DFT results

r²SCAN+rVV10 predicts that the tetragonal P42/nmc phase of Hf₀.₅Zr₀.₅O₂ with 6.25% of the O sublattice left vacant without charge compensation (zero stress, one Hf₁₆Zr₁₆O₆₀ special quasirandom structure (SQS)) has a mean Born effective charge of Hf of 5.48 e, a mean Born effective charge of Zr of 4.86 e and a mean Born effective charge of O of -2.76 e.
transition-state theory on r²SCAN+rVV10 predicts that the reaction C6H13* + H2 → C6H14 + H* at a full inhibitor layer of hexanethiol (bound by HexSH → C6H13* + S* + ½ H2; 2.6 per nm²) on bare Mo(110) surface (in-plane cell area 1.54 nm², pressure of the gas 10 Pa) (remark: this method missed its lab check on layers' densities and losses; the loss may only thin the layer) has a log10 of the net rate per site in s⁻¹, ignoring competing reactions (150 °C) of -0.7, a log10 of the net rate per site in s⁻¹, ignoring competing reactions (250 °C) of 1.3, a log10 of the net rate per site in s⁻¹, ignoring competing reactions (350 °C) of 1.6 and a log10 of the net rate per site in s⁻¹, ignoring competing reactions (450 °C) of 1.8.